First-principles data

Within PET-OMat-S (machine-learned potential), Zn<sub>2</sub>Cd<sub>2</sub>MgO<sub>5</sub> in Imm2 is found to have a Hill shear modulus of 32.54 GPa, an E<sub>VRH</sub> of 88.78 GPa, a Hill-averaged Poisson ratio of 0.364, a longitudinal sound velocity v<sub>l</sub> (polycrystalline) of 5.294 km/s, a speed of sound (shear waves, polycrystal) of 2.448 km/s and a θ<sub>D</sub> from elastic constants of 340.1 K. CuTaTiC in R3m was studied in PET-MAD-S 1.6 (machine-learned potential), where its Hill shear modulus equals 60.85 GPa, its E<sub>VRH</sub> equals 162.0 GPa, its second-order elastic constant C<sub>11</sub> equals 273.6 GPa, its second-order elastic constant C<sub>12</sub> equals 106.7 GPa, its second-order elastic constant C<sub>13</sub> equals 115.3 GPa and its second-order elastic constant C<sub>33</sub> equals 223.1 GPa. Within MACE-MPA-0 (machine-learned potential), KGe<sub>2</sub>H<sub>3</sub>O<sub>5</sub> in P1 is found to have a Hill shear modulus of 16.31 GPa, an E<sub>VRH</sub> of 42.46 GPa, a Hill-averaged Poisson ratio of 0.302, a longitudinal sound velocity v<sub>l</sub> (polycrystalline) of 4.644 km/s, a speed of sound (shear waves, polycrystal) of 2.473 km/s and a θ<sub>D</sub> from elastic constants of 332.5 K. Within SevenNet-l3i5 (machine-learned potential), Al<sub>2</sub>NiPtTi<sub>2</sub> in P-6m2 is found to have a Hill shear modulus of 36.95 GPa, an E<sub>VRH</sub> of 102.9 GPa, a second-order elastic constant C<sub>11</sub> of 222.4 GPa, a second-order elastic constant C<sub>12</sub> of 159.5 GPa, a second-order elastic constant C<sub>13</sub> of 113.4 GPa and a second-order elastic constant C<sub>33</sub> of 217.1 GPa. Al<sub>2</sub>Ga<sub>2</sub>BAs<sub>5</sub> in R3m was studied in GFN1-xTB (tight binding), where its Hill shear modulus equals 30.51 GPa, its E<sub>VRH</sub> equals 80.42 GPa, its second-order elastic constant C<sub>11</sub> equals 114.8 GPa, its second-order elastic constant C<sub>12</sub> equals 57.08 GPa, its second-order elastic constant C<sub>13</sub> equals 43.82 GPa and its second-order elastic constant C<sub>33</sub> equals 144.1 GPa. Within PET-OMat-S (machine-learned potential), Zn<sub>3</sub>Pt<sub>3</sub>Zr<sub>2</sub>Hf in Amm2 is found to have a Hill shear modulus of 53.01 GPa, an E<sub>VRH</sub> of 141.7 GPa, a highest zone-center phonon frequency of the computed cell of 207.1 cm^-1, a mixing enthalpy with respect to P-62m ZrPtZn and P-62m HfPtZn of -0.377 meV atom⁻¹, a Hill-averaged Poisson ratio of 0.337 and a longitudinal sound velocity v<sub>l</sub> (polycrystalline) of 4.237 km/s. Al<sub>4</sub>Ga<sub>3</sub>Ca in P4/mmm was studied in PET-OMat-S (machine-learned potential), where its Hill shear modulus equals 17.61 GPa, its E<sub>VRH</sub> equals 48.04 GPa, its second-order elastic constant C<sub>11</sub> equals 71.89 GPa, its second-order elastic constant C<sub>12</sub> equals 48.06 GPa, its second-order elastic constant C<sub>13</sub> equals 52.28 GPa and its second-order elastic constant C<sub>33</sub> equals 82.15 GPa. Within MACE-MPA-0 (machine-learned potential), Ag<sub>2</sub>NiGd<sub>3</sub> in P4/mmm is found to have a Hill shear modulus of 24.52 GPa, an E<sub>VRH</sub> of 65.34 GPa, a second-order elastic constant C<sub>11</sub> of 98.92 GPa, a second-order elastic constant C<sub>12</sub> of 45.30 GPa, a second-order elastic constant C<sub>13</sub> of 51.26 GPa and a second-order elastic constant C<sub>33</sub> of 91.08 GPa. ZnGePAs in Cc was studied in CAM-B3LYP, where its Hill shear modulus equals 54.51 GPa, its E<sub>VRH</sub> equals 132.8 GPa, its Hill-averaged Poisson ratio equals 0.218, its longitudinal sound velocity v<sub>l</sub> (polycrystalline) equals 5.655 km/s, its speed of sound (shear waves, polycrystal) equals 3.394 km/s and its θ<sub>D</sub> from elastic constants equals 402.6 K. Sc4Zr3TiIn4 in C2/m was studied in PET-OMat-S (machine-learned potential), where its Hill shear modulus equals 39.53 GPa, its E<sub>VRH</sub> equals 101.6 GPa, its highest zone-center phonon frequency of the computed cell equals 227.7 cm^-1, its mixing enthalpy with respect to P63/mmc ScZrIn and P63/mmc ScTiIn equals -1.530 meV atom⁻¹, its Hill-averaged Poisson ratio equals 0.285 and its longitudinal sound velocity v<sub>l</sub> (polycrystalline) equals 4.695 km/s. Within MACE-MPA-0 (machine-learned potential), CuNiRhZr in Pmmm is found to have a Hill shear modulus of 80.60 GPa, an E<sub>VRH</sub> of 210.7 GPa, a Hill-averaged Poisson ratio of 0.307, a longitudinal sound velocity v<sub>l</sub> (polycrystalline) of 5.647 km/s, a speed of sound (shear waves, polycrystal) of 2.981 km/s and a θ<sub>D</sub> from elastic constants of 407.1 K. Within SevenNet-0 (machine-learned potential), InLa<sub>3</sub>Ag<sub>2</sub> in P4/mmm is found to have a Hill shear modulus of 8.18 GPa, an E<sub>VRH</sub> of 23.21 GPa, a second-order elastic constant C<sub>11</sub> of 55.36 GPa, a second-order elastic constant C<sub>12</sub> of 42.12 GPa, a second-order elastic constant C<sub>13</sub> of 44.82 GPa and a second-order elastic constant C<sub>33</sub> of 54.26 GPa. AlTlHgSeTe<sub>3</sub> in P1 was studied in PET-OMAD-S (machine-learned potential), where its Hill shear modulus equals 14.20 GPa, its E<sub>VRH</sub> equals 36.22 GPa, its Hill-averaged Poisson ratio equals 0.275, its longitudinal sound velocity v<sub>l</sub> (polycrystalline) equals 2.607 km/s, its speed of sound (shear waves, polycrystal) equals 1.453 km/s and its θ<sub>D</sub> from elastic constants equals 152.5 K. Al<sub>4</sub>Ru<sub>3</sub>MnMg<sub>4</sub> in Immm was studied in MACE-MPA-0 (machine-learned potential), where its Hill shear modulus equals 42.91 GPa, its E<sub>VRH</sub> equals 109.2 GPa, its highest zone-center phonon frequency of the computed cell equals 350.0 cm^-1, its mixing enthalpy with respect to Pmmm MgRuAl and Pmmm MgMnAl equals -10.79 meV atom⁻¹, its Hill-averaged Poisson ratio equals 0.272 and its longitudinal sound velocity v<sub>l</sub> (polycrystalline) equals 5.735 km/s. Within PET-OMat-S (machine-learned potential), TiHfWO<sub>6</sub> in P1 is found to have a Hill shear modulus of 13.27 GPa, an E<sub>VRH</sub> of 35.21 GPa, a highest zone-center phonon frequency of the computed cell of 911.3 cm^-1, a mixing enthalpy with respect to C2 WTi<sub>2</sub>O<sub>6</sub> and C2 WHf<sub>2</sub>O<sub>6</sub> of 10.73 meV atom⁻¹, a Hill-averaged Poisson ratio of 0.327 and a longitudinal sound velocity v<sub>l</sub> (polycrystalline) of 3.382 km/s. SnAl<sub>2</sub>ZnSb<sub>4</sub> in I-42m was studied in PET-OMAD-S (machine-learned potential), where its Hill shear modulus equals 24.59 GPa, its E<sub>VRH</sub> equals 62.60 GPa, its second-order elastic constant C<sub>11</sub> equals 66.64 GPa, its second-order elastic constant C<sub>12</sub> equals 35.32 GPa, its second-order elastic constant C<sub>13</sub> equals 35.10 GPa and its second-order elastic constant C<sub>33</sub> equals 69.83 GPa. Within MACE-MPA-0 (machine-learned potential), Ni<sub>2</sub>RuGe<sub>4</sub> in R-3m is found to have a Hill shear modulus of 37.35 GPa, an E<sub>VRH</sub> of 102.1 GPa, a second-order elastic constant C<sub>11</sub> of 147.3 GPa, a second-order elastic constant C<sub>12</sub> of 116.2 GPa, a second-order elastic constant C<sub>13</sub> of 96.90 GPa and a second-order elastic constant C<sub>33</sub> of 248.4 GPa. Within PET-MAD-S 1.6 (machine-learned potential), GaYTe<sub>2</sub> in Amm2 is found to have a Hill shear modulus of 28.90 GPa, an E<sub>VRH</sub> of 72.35 GPa, a Hill-averaged Poisson ratio of 0.252, a longitudinal sound velocity v<sub>l</sub> (polycrystalline) of 3.722 km/s, a speed of sound (shear waves, polycrystal) of 2.144 km/s and a θ<sub>D</sub> from elastic constants of 235.3 K. ZnTiZrN in P2/m was studied in PET-OMat-S (machine-learned potential), where its Hill shear modulus equals 72.55 GPa, its E<sub>VRH</sub> equals 180.7 GPa, its highest zone-center phonon frequency of the computed cell equals 586.4 cm^-1, its mixing enthalpy with respect to R-3m Ti<sub>2</sub>ZnN and R-3m Zr<sub>2</sub>ZnN equals 48.83 meV atom⁻¹, its Hill-averaged Poisson ratio equals 0.245 and its longitudinal sound velocity v<sub>l</sub> (polycrystalline) equals 5.943 km/s. YHBrI in P6<sub>3</sub>mc was studied in MACE-MPA-0+D3(BJ) (machine-learned potential), where its Hill shear modulus equals 15.95 GPa, its E<sub>VRH</sub> equals 38.07 GPa, its second-order elastic constant C<sub>11</sub> equals 87.36 GPa, its second-order elastic constant C<sub>12</sub> equals 22.45 GPa, its second-order elastic constant C<sub>13</sub> equals -1.88 GPa and its second-order elastic constant C<sub>33</sub> equals 22.80 GPa. In<sub>7</sub>Au<sub>4</sub>Sb in P-43m was studied in PET-OMAD-S (machine-learned potential), where its Hill shear modulus equals 13.01 GPa, its E<sub>VRH</sub> equals 36.76 GPa, its second-order elastic constant C<sub>11</sub> equals 88.32 GPa, its second-order elastic constant C<sub>12</sub> equals 61.11 GPa, its second-order elastic constant C<sub>44</sub> equals 12.63 GPa and its Hill-averaged Poisson ratio equals 0.413. B<sub>5</sub>PAs<sub>3</sub>Sb in R3m was studied in GFN1-xTB (tight binding), where its Hill shear modulus equals 117.3 GPa, its E<sub>VRH</sub> equals 279.7 GPa, its second-order elastic constant C<sub>11</sub> equals 324.2 GPa, its second-order elastic constant C<sub>12</sub> equals 71.53 GPa, its second-order elastic constant C<sub>13</sub> equals 57.23 GPa and its second-order elastic constant C<sub>33</sub> equals 341.7 GPa. Within SevenNet-l3i5 (machine-learned potential), Ag<sub>2</sub>SiSe<sub>3</sub> in Imm2 is found to have a Hill shear modulus of 10.82 GPa, an E<sub>VRH</sub> of 30.16 GPa, a Hill-averaged Poisson ratio of 0.393, a longitudinal sound velocity v<sub>l</sub> (polycrystalline) of 3.433 km/s, a speed of sound (shear waves, polycrystal) of 1.440 km/s and a θ<sub>D</sub> from elastic constants of 164.7 K. Within GFN1-xTB (tight binding), InGa4P5 in R3m is found to have a Hill shear modulus of 37.16 GPa, an E<sub>VRH</sub> of 94.86 GPa, a second-order elastic constant C<sub>11</sub> of 123.8 GPa, a second-order elastic constant C<sub>12</sub> of 44.61 GPa, a second-order elastic constant C<sub>13</sub> of 39.57 GPa and a second-order elastic constant C<sub>33</sub> of 141.6 GPa. Within GGA-PBEsol, AgRbAsCl<sub>6</sub> in C2 is found to have a Hill shear modulus of 4.02 GPa, an E<sub>VRH</sub> of 10.87 GPa, a Hill-averaged Poisson ratio of 0.351, a longitudinal sound velocity v<sub>l</sub> (polycrystalline) of 2.453 km/s, a speed of sound (shear waves, polycrystal) of 1.175 km/s and a θ<sub>D</sub> from elastic constants of 125.9 K. Within GGA-PBEsol, Sr4Au4As3P in Imm2 is found to have a Hill shear modulus of 21.78 GPa, an E<sub>VRH</sub> of 56.05 GPa, a highest zone-center phonon frequency of the computed cell of 309.4 cm^-1, a mixing enthalpy with respect to Cmc21 SrAuP and Cmc21 SrAuAs of 0.874 meV atom⁻¹, a Hill-averaged Poisson ratio of 0.287 and a longitudinal sound velocity v<sub>l</sub> (polycrystalline) of 3.065 km/s. Within GGA-PBEsol, AlLuSc<sub>2</sub>O<sub>6</sub> in R-3 is found to have a Hill shear modulus of 88.12 GPa, an E<sub>VRH</sub> of 223.3 GPa, a second-order elastic constant C<sub>11</sub> of 358.7 GPa, a second-order elastic constant C<sub>12</sub> of 131.7 GPa and a second-order elastic constant C<sub>13</sub> of 68.69 GPa. Within PET-OMAD-S (machine-learned potential), Ag2GaAlO4 in Pnnm is found to have a Hill shear modulus of 54.20 GPa, an E<sub>VRH</sub> of 145.7 GPa, a Hill-averaged Poisson ratio of 0.344, a longitudinal sound velocity v<sub>l</sub> (polycrystalline) of 5.775 km/s, a speed of sound (shear waves, polycrystal) of 2.818 km/s and a θ<sub>D</sub> from elastic constants of 418.2 K. Within BLYP, Tl<sub>2</sub>PdCl<sub>6</sub> in Fm-3m is found to have a Hill shear modulus of 5.03 GPa, an E<sub>VRH</sub> of 13.42 GPa, a second-order elastic constant C<sub>11</sub> of 19.14 GPa, a second-order elastic constant C<sub>12</sub> of 10.78 GPa and a second-order elastic constant C<sub>44</sub> of 5.69 GPa. Ni<sub>2</sub>GeSb in P-6m2 was studied in PET-OMat-S (machine-learned potential), where its Hill shear modulus equals 43.13 GPa, its E<sub>VRH</sub> equals 115.9 GPa, its second-order elastic constant C<sub>11</sub> equals 164.0 GPa, its second-order elastic constant C<sub>12</sub> equals 110.2 GPa, its second-order elastic constant C<sub>13</sub> equals 91.16 GPa and its second-order elastic constant C<sub>33</sub> equals 197.3 GPa. Ta5VPd4 in Cmmm was studied in PET-MAD-S 1.6 (machine-learned potential), where its Hill shear modulus equals 50.29 GPa, its E<sub>VRH</sub> equals 137.9 GPa, its highest zone-center phonon frequency of the computed cell equals 253.1 cm^-1, its mixing enthalpy with respect to I4/mmm Ta<sub>3</sub>Pd<sub>2</sub> and I4/mmm V<sub>3</sub>Pd<sub>2</sub> equals 5.450 meV atom⁻¹, its Hill-averaged Poisson ratio equals 0.371 and its longitudinal sound velocity v<sub>l</sub> (polycrystalline) equals 4.175 km/s. Co<sub>4</sub>RhTa in F-43m was studied in r²SCAN (remark: doubtful), where its Hill shear modulus equals 84.32 GPa, its E<sub>VRH</sub> equals 225.7 GPa, its second-order elastic constant C<sub>11</sub> equals 339.6 GPa, its second-order elastic constant C<sub>12</sub> equals 179.1 GPa, its second-order elastic constant C<sub>44</sub> equals 87.15 GPa and its Hill-averaged Poisson ratio equals 0.338.